First-principles data

formula  theory  remark  result
the reaction SiH3F* → SiH3* + F* on Mo(321)  harmonic transition-state theory on r²SCAN+rVV10//rev-vdW-DF2  the same calculation in rev-vdW-DF2 missed its lab check on barriers; it probably has a faster way to split; only an estimate, as no saddle converged  log10 of the forward rate constant in s⁻¹ (200 °C) 5.0; log10 of the forward rate constant in s⁻¹ (300 °C) 6.4; log10 of the forward rate constant in s⁻¹ (400 °C) 7.3; log10 of the backward rate constant in s⁻¹ (300 °C, per site at unit coverages) -2.9; log10 of the reaction probability per collision from the gas (300 °C) 0.0
decomposition of surface-bound CH2NC(CH3)NC to surface-bound CHNC(CH3)NC and hydrogen adatom on Ru(10-15)  harmonic transition-state theory on RPBE//rev-vdW-DF2  -  log10 of the forward rate constant in s⁻¹ (200 °C) 9.5; log10 of the forward rate constant in s⁻¹ (300 °C) 10.2; log10 of the forward rate constant in s⁻¹ (400 °C) 10.7; log10 of the backward rate constant in s⁻¹ (300 °C, per site at unit coverages) 9.7
SiCl3I(ads) → SiCl3(ads) + I(ads) on Si-terminated C54-phase TiSi2(111)  harmonic transition-state theory on RPBE//rev-vdW-DF2  the reactant is unbound in this method, so this means little  log10 of the forward rate constant in s⁻¹ (200 °C) 8.0; log10 of the forward rate constant in s⁻¹ (300 °C) 8.8; log10 of the forward rate constant in s⁻¹ (400 °C) 9.4
the reaction CH2CHC(O)CHCCC* + O* → CH2CC(O)CHCCC* + OH* on Ir(211)  harmonic transition-state theory on optB88-vdW//rev-vdW-DF2  the same calculation in rev-vdW-DF2 missed its lab check on barriers; the barrier may be far too high, as the path may not begin at the reactant's lowest pose  log10 of the forward rate constant in s⁻¹ (200 °C, per site at unit coverages) -8.8; log10 of the forward rate constant in s⁻¹ (300 °C, per site at unit coverages) -4.8; log10 of the forward rate constant in s⁻¹ (400 °C, per site at unit coverages) -2.0; log10 of the backward rate constant in s⁻¹ (300 °C, per site at unit coverages) -2.5